According to r²SCAN, ZrRh4Zn2Ga (P4/mmm) has an elastic constant C11 of 305 GPa, an elastic constant C12 of 121 GPa, an elastic constant C13 of 164 GPa, an elastic constant C33 of 276 GPa, an elastic constant C44 of 95.5 GPa and an elastic constant C66 of 85.4 GPa. According to r²SCAN, tetragonal intermetallic CaPd2Al9 (I41/amd, tetragonal) has an elastic constant C11 of 136 GPa, an elastic constant C12 of 80.8 GPa, an elastic constant C13 of 77.7 GPa, an elastic constant C33 of 124 GPa, an elastic constant C44 of 26.8 GPa and an elastic constant C66 of 55.7 GPa. At the r²SCAN level, hexagonal niobium gallium aluminum carbide (Nb4GaAlC2) (P-6m2, hexagonal) shows an elastic constant C11 of 325 GPa, an elastic constant C12 of 99.4 GPa, an elastic constant C13 of 132 GPa, an elastic constant C33 of 305 GPa and an elastic constant C44 of 143 GPa. At the r²SCAN level, Ba(ClO3)2·H2O (C2/c) shows an elastic constant C46 of -3.6 GPa.